Calculated properties

- Ti₆CuAl (P-6m2, no. 187), Al_Ti⁰ center (site 1 of 2), 24-atom supercell: DFT-HSE06 average DOS within approximately ±0.4 eV of the Fermi level 0.856 states/eV per atom
- InAgAs₂ (P-1, no. 2): DFT-PBEsol mean atomic volume 21.7 Å3/atom
- Mn₂ZnGa (Fm-3m, no. 225): DFT-PBEsol lowest zone-centre optic mode frequency (negative when imaginary) 202.7 cm⁻¹
- PdCu₃, film with its surfaces parallel to the (100) planes, approx. thickness 7 Å, Li instead of the outermost Cu: DFT-r2SCAN computed band-gap energy 0.00 eV
- Cd₄ZnSeTe₄ (I-4m2, no. 119), Cd_Te⁰ center (next to 2 Cd and 2 Zn), 30-atom supercell: r²SCANh computed largest energy gap near the Fermi level 0.814 eV, computed HOMO-LUMO gap 0.814 eV
- CaRhGe₂ (C2/m, no. 12), Ru_Rh center, 1/8 substitution: DFT-HSE06 average DOS within approximately ±0.4 eV of the Fermi level 0.412 states/eV per atom
- K2NbCl6 (P-3m1): DFT (LDA) average DOS within approximately ±0.2 eV of the Fermi level 1.029 states/eV per atom
- FePt₄ (I4/m, no. 87): HISS (remark: doubtful: the cells may be in different spin or electronic states, so their differences needn't come from the stated change) average DOS within approximately ±0.2 eV of the Fermi level 0.393 states/eV per atom, spin polarization P close to the Fermi level -29.10 %, highest spin moment of any atom 3.590 Bohr magnetons
- ZrCl₂I₂ (P2/c, no. 13), Br_Cl center, 1/12 substitution: rVV10 substitution energy E_sub 0.43 eV
- MgHfO₃(10-11) (R-3, no. 148), 17.5 Å thick layer: DFT-HSE06 computed direct gap E_g,dir 5.481 eV
- CrCo₅Al₄(101) (P4/mmm, no. 123), 11.1 Å thick layer: DFT-PBEsol average DOS within approximately ±0.2 eV of the Fermi level 0.729 states/eV per atom, spin polarization P close to the Fermi level 32.54 %, highest spin moment of any atom 1.456 Bohr magnetons
- MgAg₃In₃, film with its surfaces parallel to the (0001) planes, thickness: approx. 11 Å, indexing: ordered cell: DFT-r2SCAN workfunction 4.21 eV